crystal	system	functional	remark	ΔH(298 K) relative to separated reactants [kJ mol⁻¹]
the product complex of the gas-phase ligand exchange ZrF4 + TiCl4 → ZrClF3 + TiCl3F	singlet	ωB97M-V//ωB97X-D3(BJ)	not checked against measurements	-53.7
reactant complex (RC) of the protolysis WO(NH2)3F(g) + NH3(g) → WO(NH2)4(g) + HF(g)	in the singlet electronic state	ωB97M-V//ωB97X-D3(BJ)	not checked against measurements	-19.1
encounter complex of Mo(CH2CHCHCH2)2 and HCl en route to the oxidative-addition product MoH(CH2CHCHCH2)2Cl in the gas phase	S = 1	PBE0-D3(BJ)//ωB97X-D3(BJ)	not checked against measurements	-11.5
intermediate of the gas-phase ligand exchange Ir(EtCp)(cod) + AlCl3 → Ir(cod)Cl + Al(EtCp)Cl2	singlet, with both the old and the new bonds; cod: 1,5-cyclooctadiene	ωB97M-V//ωB97X-D3(BJ)	not checked against measurements	-22.3
product complex of the gas-phase abstraction Pt(CH3)2(cod) + O → Pt(CH2)(CH3)(cod) + OH	triplet; cod: 1,5-cyclooctadiene	PBE0-D3(BJ)//ωB97X-D3(BJ)	not checked against measurements	-94.1
product complex of the gas-phase ligand exchange MoOCl4 + Al(N(CH3)2)3 → MoO(N(CH3)2)Cl3 + Al(N(CH3)2)2Cl	in the singlet electronic state	PBE0-D3(BJ)//ωB97X-D3(BJ)	not checked against measurements	-97.9
intermediate in the gas-phase ligand metathesis ZrF4 + SiH2Cl2 → ZrHF3 + SiHCl2F	S = 0, new bonds formed and old bonds not yet broken	PW6B95-D3(BJ)//ωB97X-D3(BJ)	not checked against measurements	59.6
reactant complex of the gas-phase ligand exchange SiH(N(CH3)2)3 + BH3 → SiH2(N(CH3)2)2 + BH2N(CH3)2	in the singlet electronic state	PBE0-D3(BJ)//ωB97X-D3(BJ)	not checked against measurements	-130.7
the reactant complex of the gas-phase ligand exchange MoBr4 + BCl3 → MoBr3Cl + BBrCl2	triplet	PW6B95-D3(BJ)//ωB97X-D3(BJ)	not checked against measurements	-13.8
reactant-side complex (gas-phase ligand exchange, HfH2(CH3O)2 + AlH3 → HfH3(CH3O) + AlH2(CH3O))	in the singlet electronic state	ωB97M-V//ωB97X-D3(BJ)	not checked against measurements	-144.2
reactant complex (RC) of the protolysis HfF4(g) + CH3SH(g) → Hf(CH3S)F3(g) + HF(g)	in the singlet electronic state	ωB97M-V//ωB97X-D3(BJ)	not checked against measurements	-59.0
the reactant complex of the gas-phase protolysis SnCl2 + (CH3)2NNH2 → Sn(CH3N(CH3)NH)Cl + HCl	singlet	PBE0-D3(BJ)//ωB97X-D3(BJ)	not checked against measurements	-114.0
the product complex of the gas-phase ligand exchange WOF4 + GeH4 → WH(O)F3 + GeH3F	singlet	r2SCAN-D4//ωB97X-D3(BJ)	not checked against measurements	44.5
reactant complex of the gas-phase abstraction Al(CH3CH(CH3)O)(CH3)2 + H → Al(CH3CH(CH3)O)(CH2)(CH3) + H2	spin-1/2 state	PBE0-D3(BJ)//ωB97X-D3(BJ)	not checked against measurements	-31.7
reactant complex of the gas-phase reaction Mo(MeCp)(CO)2(NO) + SiH(OSiH3)3 → MoH(CO)2(NO) + Si(OSiH3)3(cyclo[C(CH3)CHCHCHCH])	singlet; second reactant: a molecular model of a hydride; surface modeled: silica	r2SCAN-D4//ωB97X-D3(BJ)	not checked against measurements	-22.3
intermediate complex on the reactant side of the transition state for the gas-phase insertion AlH(CH3)2 + GeH2 → Al(GeH3)(CH3)2	in the singlet electronic state	r2SCAN-D4//ωB97X-D3(BJ)	not checked against measurements	-139.4